ZnMgO2 (space group P-6m2) | GGA-PBEsol | lattice constant a 3.472 angstrom | c 4.281 angstrom | mass per unit volume 4.522 g/cm^3 | average nearest-neighbor distance ⟨d_NN⟩ 2.004 angstrom | shortest Mg–X distance (X in the first shell) 2.004 angstrom | maximum distance from Mg to its first-shell neighbors 2.141 angstrom
In2PAs (space group P3m1) | PET-OMAD-S (machine-learned potential) | elastic constant C44 23.57 GPa | Poisson's ratio (Voigt–Reuss–Hill average) 0.301 | Vickers hardness (empirical model) 4.075 GPa | polycrystalline longitudinal elastic wave velocity v_l 4.271 km s⁻¹ | transverse acoustic velocity v_T in polycrystalline form 2.278 km s⁻¹ | Debye temperature from elastic wave velocities 253.2 K
cubic ZnSe, -0.8% uniaxial strain along [001] | HSE | computed smallest direct gap 2.503 eV [experimental value: ZnSe (F-43m): band gap = 2.7 eV (p-type)]
Al2PtRh (space group P4/mmm) | PET-OMAD-S (machine-learned potential) (remark: without LO-TO splitting) | highest Γ-point phonon frequency 384 cm⁻¹
ZnSiN2 (space group P3m1), +1% biaxial strain in the (10-10) plane | GGA-PBEsol | Poisson's ratio (Voigt–Reuss–Hill average) 0.267 | polycrystalline longitudinal elastic wave velocity v_l 7.899 km s⁻¹ | transverse acoustic velocity v_T in polycrystalline form 4.451 km s⁻¹ | Debye temperature from elastic wave velocities 671.9 K
matlockite-type SrFBr | PET-OMAD-S (machine-learned potential) | elastic constant C44 26.28 GPa | Poisson's ratio (Voigt–Reuss–Hill average) 0.275 | polycrystalline longitudinal elastic wave velocity v_l 3.876 km s⁻¹ | transverse acoustic velocity v_T in polycrystalline form 2.158 km s⁻¹ | Debye temperature from elastic wave velocities 258.4 K
antifluorite Li2S (space group Fm-3m), -3% uniaxial strain along [111] | GGA-PBEsol | lattice constant a 5.621 angstrom | mass per unit volume 1.719 g/cm^3 | average nearest-neighbor distance ⟨d_NN⟩ 2.395 angstrom | shortest Li–X distance (X in the first shell) 2.395 angstrom | maximum distance from Li to its first-shell neighbors 2.447 angstrom | ⟨ε_⊥⟩ 0.593 % [experimental value: unstrained Li2S (Fm-3m): density = 1.7 g/cm³; unstrained Li2S (antifluorite, Fm-3m): a = 5.708 Å]
wurtzite BP (space group P63mc), +2% biaxial strain in the (0001) plane, other dimensions held | GGA-PBEsol | average nearest-neighbor distance ⟨d_NN⟩ 1.982 angstrom | shortest B–X distance (X in the first shell) 1.982 angstrom | maximum distance from B to its first-shell neighbors 1.984 angstrom